(111)-oriented SrMgCdP2 surface (C2/m) by GGA-PBEsol => surface energy 0.6 J/m2
La2O3 (R-3c) by HSE => theoretical least direct gap 5.49 eV; vs measured: La2O3 (C-form, Ia-3): optical gap = 5.6 eV (film, onset of strong absorption, UV absorption edge)
(001)-oriented CrV5F24 surface (P-1) by HSE06, as a correction to r²SCAN+rVV10 => ionisation energy by HSE06 10.50 eV, electron affinity by HSE06 at the most stable face 7.70 eV
Mg8TiHg7 (P4mm) by r²SCAN => energy of formation -0.2 eV/atom
Na3TaO4 (C2/m) by r²SCAN => energy of formation -2.5 eV/atom
KTi6N8 (P21/m) by GGA-PBEsol => bulk modulus 123 GPa
CsTaNiAs2 (I-4m2) by r²SCAN+rVV10 => energy of formation -0.6 eV/atom
Mg38GeO40 (Pm), elements: metals by HSE => energy of the cheapest swap of two unlike atoms 0.17 eV
Sc2BiO (P4/nmm) by r²SCAN => bulk modulus 94 GPa
AgCuZnSnO4 (I-4) by r²SCAN+rVV10 => net moment 0.0 μB/atom
AgCd11Zn4Te15F (Cm) by HSEsol => energy of formation -0.6 eV/atom
VO2F·H2O (P1) by r²SCAN+rVV10 => shear modulus 17 GPa, Young's modulus 45 GPa
Lu3AlO6 (Cmc21) by HSE => theoretical band gap 5.7 eV
Sb3AsS6 (Pmc21) by DD-r²SCANH with spin-orbit coupling => excess of the least direct gap over the band gap by DD-r2SCANH 0.00 eV
Sc27GeN25 (P4mm) by r²SCAN => mean surface energy of the equilibrium shape 1.06 J/m², share of the equilibrium shape on its main form of face 52 %, flatness of the equilibrium shape 1.8, elongation of the equilibrium shape 1, sphericity of the equilibrium shape 0.77, formation energy of a 5 nm particle -1.946 eV per atom
Ho2S3 (R-3c) by HSE => energy of formation -2.3 eV/atom
MgRuGa2 (P21/c) by r²SCAN => adsorption energy of H by r2SCAN -0.74 eV
Ta3FeCo8 (C2/m) by r²SCAN => volume 12 Å³/atom
(001)-oriented CsIr4Al3Si surface (P4/nmm) by r²SCAN+rVV10 => surface energy 0.1 J/m2
La3YSi4O14 (P1) by r²SCAN => energy of formation -3.5 eV/atom
Bi2Te2S (P-3m1) by rev-vdW-DF2 => density 7.26 g/cm³; vs measured: Bi2Te2S (tetradymite, R-3m): density = 7.3 g/cm³ (natural mineral)
Cu3AsS4 (I-42m) by an optimally tuned hybrid (PBE-based, with a spin-orbit correction) => theoretical excess of the least direct gap over the band gap, by the optimally tuned hybrid 0.05 eV
ZnSiAs2 (P-42c), (103) surface by r²SCAN => surface energy 0.8 J/m2
Be3ReO2(OH)N2 (Pm) by HSE => theoretical least direct gap 3.09 eV